[r²SCAN] Li_Ta in a-Ni₅₀Ta₅₀, arithmetic mean over sites (remark: a learned potential made the glass): atoms-in-molecules (AIM) charge on Li = 0.82 e, Li Bader volume = 2.9 Å³, m_Li = 0 μ_B, shortest Li–X distance (X = any atom) = 2.39 Å
[r2SCAN on HSE06 geometries] zinc-blende SiGe, interstitial fluorine neighboring germanium-site boron, an ordered alloy, charge -1, spin 1/2, about Cs symmetry, nucleus: Si with 4 Ge at 2.36 to 2.41 Å, 2.36 Å from the atom with the most spin, mean of 2 alike (remark: this charge is never the stable one; probably depends on the cell's size; the isotropic part lacks core polarization): isotropic ²⁹Si hyperfine parameter A_iso = -78.9 MHz, A_dip(²⁹Si) (A∥ = A_iso + 2A_dip) = -3.08 MHz
[r²SCAN] cubic intermetallic RhAl (Pm-3m, #221), V_Rh–Br complex, Br coordination: 8 Al + 6 Rh (remark: rough, from a coarse k-mesh): V_rel = 11.3 Å³
[r2SCAN with half a core hole] amorphous In-Zn oxide (In:Zn = 5:1), O atom (neighbours Zn at 1.94 Å (which has 4 O), In at 2.05 Å (5 O), In at 2.20 Å (6 O), In at 2.27 Å (6 O)), defect-free, quenched sample 7, 1 eV broadening, energy scale calibrated to ZnO's measured peak (remark: not checked against measurements; a learned potential made the glass): σ_peak (O K-edge absorption, 1st of 3 peaks) = 0.97 Mb, σ_peak (O K-edge, 2nd of 3 peaks) = 0.87 Mb, oxygen K-edge X-ray absorption cross section at peak 3 of 3 = 0.50 Mb
[HSE] monoclinic HfO2 (P21/c), Sc on Hf's site next to Sc on Hf's site, charge -1, spin 1/2, about C1 symmetry, nucleus: O with 2 Hf at 2.02 to 2.11 Å and 1 Sc at 2.06 Å, 2.77 Å from the atom with the most spin (remark: this charge is never the stable one): ¹⁷O hyperfine coupling (Axx + Ayy + Azz)/3 = -5.64 MHz, ¹⁷O dipolar hyperfine coupling T (A∥ = a_iso + 2T) = -4.96 MHz, ¹⁷O NQCC = 0.64 MHz, asymmetry parameter of the electric-field-gradient (EFG) tensor = 0.20, spin density integrated over the atom's Voronoi cell = 0.027 electrons, s-orbital spin population in the atom's PAW sphere = 0.001 electrons
[HSE06 + transition-state theory with a kT/h prefactor] dangling bond on a Si atom with two Si-Ge bonds and one Si-Si bond near the interface of a HfO₂/SiO₂ gate stack on Si₀.₇₅Ge₀.₂₅(001) pseudomorphically strained to Si, 0.6 Å into the Si0.75Ge0.25 from interface 4, the lower (001) face of Si0.75Ge0.25 against SiO2, total charge 0, reaction: Si-H + H2O → Si-OH + H2 (remark: one path at one site in one model; not checked against measurements): log10(k_forward [s⁻¹]), ZPE included, at 125 °C = -6.5, log10(k_forward [s⁻¹]), ZPE included, at 400 °C = 1.7, base-10 logarithm of the reverse rate constant (s⁻¹) including zero-point energy at 125 °C = -9.0, base-10 logarithm of the reverse rate constant (s⁻¹) including zero-point energy at 400 °C = 0.2
[r2SCAN+rVV10] (10-10)-oriented AlN with one Al–OH bond per surface Al and one N–H bond per surface N, etch step *Al + *OH + HF(g) + H2O(g) → *Al-F + H2O(g) + H2O(g) (HF turning OH into H2O, with H2O as the proton's relay), 0.93 nm² surface cell (remark: the surface is metastable, as it has a lower form): Al-F distance in the product between the atoms that were meant to bond = 3.38 Å
[PBEsol on rescaled r2SCAN geometries] hexagonal vanadium silicide (VSi₂) (P6₂22, #180), V_Si–F complex, F coordination: 2 V + 4 Si (remark: not checked against measurements): interstitial F–vacancy binding energy without zero-point correction (positive = attractive) = 3.11 eV, vacancy trap binding energy for the fluorine interstitial (attraction positive, r2SCAN ZPVE included) = 3.14 eV
[r2SCAN+rVV10] p(2×1)-O/W(110) (0.5 ML, threefold hollow), O atom (in CH2O; bonded to H and C; donating an H bond to O) of reacted HCOOH (split into CH2O (on W) and O (on W)), at a coverage of 0.88/nm² (remark: other products may be lower): internuclear distance of the oxygen-hydrogen bond = 0.98 Å, internuclear distance of the oxygen-carbon bond = 1.32 Å, length of the hydrogen bond donated to oxygen, measured between H and the acceptor = 1.80 Å, height along the surface normal, measured from the adsorbate-free slab's topmost heavy atom = 1.9 Å
[r2SCAN-D4/SMD//B3LYP-D4] Si–Si bond breaking by HF attack on Si(OH)₃-SiH₂F in water (cluster model for Si), 3 extra explicit H2O, [etchant] = 1 M, associative pathway (remark: this method missed its lab check): Gibbs energy ΔG of the post-reactive complex relative to the reactants at infinite separation (25 °C) = -119.2 kJ mol⁻¹
[rev-vdW-DF2] dissociation of adsorbed MoOBr into adsorbed MoBr and adsorbed O on the Si-terminated (110) surface of Mo₃Si precovered with 8.9 O per nm², surface cell area 1.35 nm² (remark: this method puts whole depositions too far uphill; the surface itself rearranges; the layer rearranges into a lower form than its reference; the layer has a lower arrangement that the search missed): reaction energy for separately adsorbed reactants and products = -0.09 eV
[HSE06 (partly with r2SCAN force constants) + T-matrix and Boltzmann transport] zinc-blende SiC, carbon-site iron, charge state +3, 3 unpaired electrons, off-site Fe resembling a vacancy-interstitial pair, free-carrier scattering neglected (remark: the same calculation in r2SCAN missed its lab check on dopants that give free carriers; the defect's scattering is probably a little low; leaves out scattering by the defect's spin or reorientation; may not be converged in the phonon mesh; from a small supercell, whose images affect the defect strongly): lattice heat conductivity for 1 × 10¹⁷ defects per cubic centimetre at room temperature = 537 W/m·K, κph (T = 300 K, n_def = 1 × 10¹⁸ cm⁻³) = 508 W/m·K, lattice thermal conductivity (LTC) with 1 × 10^19 defects/cm^3 at room temperature = 370 W/m·K, 300 K lattice thermal conductivity at a defect density of 1E20 cm-3 = 179 W/m·K
[r2SCAN-D4//ωB97X-D3(BJ)] the gas-phase dissociative electron attachment e⁻ + Y(NH2)(NEtMe)2 → Y(NEtMe)2⁻ + NH2 (remark: not checked against measurements): thermodynamic energy threshold E_thr at 0 K = 3.41 eV
[r2SCAN+rVV10] Hf/Cu(111) (single adatom, B step, triangular microfacet) (remark: this method missed its lab check on metal adatoms; the adatom is metastable, as it's lower once it enters or rearranges the surface): adsorption energy of the adatom attached to the step from the lower terrace, free-atom reference (negative = bound) = -5.724 eV
[HSE] Si dangling-bond defect of the Si_2O≡Si type near the interface of SiO₂ on Si(001), 1.2 Å into the Si from interface 1, total charge +1, reaction: Si-H + H on an anion → bare Si + H2 (remark: one path at one site in one model; this method missed its lab check): ΔETS relative to a lone neutral dangling bond, H₂ gas and a hole at Ev of Si = 0.23 eV, energy of the final configuration relative to an isolated uncharged dangling bond, H₂ in vacuum and a hole at the valence-band maximum of silicon = -0.34 eV
[ωB97M-V/SMD//B3LYP-D4] water attack on cluster-modeled Y₂O₃ (YCl₂(H₂O)-OY(OH)₂(H₂O)) with Y-O bond rupture in aqueous solution, hydrolysis pathway, in pure water, 3 extra water molecules treated explicitly (remark: this method missed its lab check; the change with temperature is unreliable; the metal has fewer neighbors than in many solids, so may react far more easily than its film; the metal may hold too few waters; ωB97M-V's barriers on metals are below measured ones; forms with a further bridge, which can be much lower, were left out): free energy of activation ΔG_act (80 °C, max. rise from reactants or any prior minimum) = 60.0 kJ mol⁻¹, log10(k_Eyring/s⁻¹) per bond at 80 °C in pure water = 4.0, free energy of activation ΔG_act (160 °C, max. rise from reactants or any prior minimum) = 62.7 kJ mol⁻¹, log10(k_Eyring/s⁻¹) per bond at 160 °C in pure water = 5.4
[r²SCAN] non-crystalline In–Ga–Zn oxide with [In]:[Ga]:[Zn] = 1:3:6, O atom (bonded to 1 In, 1 Ga and 2 Zn; 2.56 Å from the defect) at an O vacancy with one H 2.9 Å away (charge -1; as H on metal; the missing O was bonded to 1 Ga and 2 Zn; the metals nearest to the vacant site are Ga at 1.5 Å, Zn at 1.7 Å, Zn at 1.8 Å, Zn at 2.7 Å and Ga at 3.3 Å) (remark: such values missed their lab check; a learned potential made the glass; metals trap two of the electrons, and in HSE06 such forms are almost never as stable as charge +1): ¹⁷O quadrupolar coupling constant C_Q = -2.60 MHz, EFG tensor asymmetry = 0.46
[LAK on r2SCAN geometries] amorphous gallium-zinc oxide (1:1 Ga:Zn), O atom (bonded to 1 Ga and 3 Zn at 1.85 to 2.08 Å), quenched sample no. 8, free of defects (remark: such values missed their lab check; a learned potential made the glass): ¹⁷O quadrupolar coupling constant C_Q = -3.12 MHz
[rev-vdW-DF2] the reaction CH3CH2I* → CH3CHI* + H* on Mo(110) precovered with 10.7 F per nm², 1.12 nm² cell (remark: not checked against measurements; the layer rearranges into a higher form than its reference, and a lower one may exist; an adsorbed state may be short-lived; the layer has a lower arrangement that the search missed): reaction energy for separately adsorbed reactants and products = 0.10 eV
[r²SCAN] rutile GeO2 (P42/mnm) with Ta on 4.17% of the Ge sites (1.5×10²¹ cm⁻³), periodic array of neutral dopants, at the undoped r2SCAN lattice, no spin-orbit coupling (remark: not checked against measurements; dopant states pin the Fermi level, so the carrier count is an estimate): band center of the lowest majority-spin Ta d-derived CB state above the valence-band maximum = 3.00 eV, minimum energy of the lowest spin-majority Ta d level in the CB, measured from the valence band maximum = 2.95 eV, E_top − E_VBM of the lowest majority-spin Ta d resonance in the conduction band = 3.01 eV, occupancy of the lowest majority-spin Ta d level in the conduction band = 87 %, percentage of the lowest majority-spin Ta d level in the conduction band residing on Ta = 74 %
[transition-state theory on HSE06-D3(BJ)//r2SCAN+rVV10] (110)-oriented germanium in which every top surface atom carries one H atom, etch step (*Ge)(*GeH)2Ge(OH) + H2O(g) + NH3(g) → (*Ge)(*GeH)Ge(OH)2 + *GeH2 + NH3(g) (H2O breaking the Ge-Ge chain bond, with NH3 as the proton's relay), 1.36 nm² surface cell (remark: r2SCAN+rVV10 missed its lab check on barriers): log10 of the rate constant in s⁻¹ for passage from the adsorbed state through the TS at 25 °C = -22.2, log10 of the rate constant in s⁻¹ for passage from the adsorbed state through the TS at 250 °C = -7.7, log10 of the rate constant in s⁻¹ for passage from the adsorbed state through the TS at 600 °C = 0.0
[PBEsol on rescaled r2SCAN geometries] cubic titanium nitride (TiN) (Fm-3m, #225), brittle cleavage along a (100) sheet of F solutes occupying N lattice sites, 2.79 F/nm² (1 per 4 in-plane primitive cells), charge-neutral cell, cleaved between planes 2.12 Å apart, Ti and N in the outermost layer of both faces (remark: not checked against measurements): change in relaxed work of separation per F atom (bulk-to-surface segregation energy, negative if embrittling) = -0.95 eV, relative change in relaxed W_sep vs. the pure crystal = -14.4 %, relaxed W_sep (total for the two surfaces) = 2.55 J m-2
[HSE06 + one-dimensional multiphonon theory] c-Si, interstitial manganese neighboring a substitutional gallium impurity, spin state with total moment 5 μB for defect charge +1 and 4 μB for defect charge 0 (remark: the carrier changes its orbital on the way; from an extrapolated curve; other routes probably dominate; such values missed their lab check badly, and real capture can be far faster): direct non-radiative multiphonon capture cross-section for electrons at room temperature, defect initially in charge state +1 = 1.7e-14 cm², direct non-radiative multiphonon capture cross-section for electrons at 150 K, defect initially in charge state +1 = 9e-15 cm², direct non-radiative multiphonon capture cross-section for electrons at 450 K, defect initially in charge state +1 = 2.5e-14 cm², Cn (300 K, direct multiphonon capture, defect charge q = +1 before capture) = 3.5e-07 cm³/s, activation energy of the electron capture cross-section near 300 K, charge state +1 = 0.03 eV
[ωB97M-V//ωB97X-D3(BJ)] prereaction complex for the ligand exchange Rh(CH₂CHCH₂)(CO)₂(g) + Ga(CH₃)₃(g) → Rh(CH₃)(CO)₂(g) + Ga(CH₂CHCH₂)(CH₃)₂(g), multiplicity = 1 (remark: not checked against measurements): ΔH_298 with respect to the isolated reactants = -47.0 kJ mol⁻¹